Calculated properties

Crystal & Functional & Remark & 0 K thermochemical limit for the reaction [eV] \\
\hline
gas-phase dissociative ionization e⁻ + ReO2(OMe) → ReO(OMe) + O⁺ + 2 e⁻ & r²SCAN-D4//ωB97X-D3(BJ) & not checked against measurements & 20.91 \\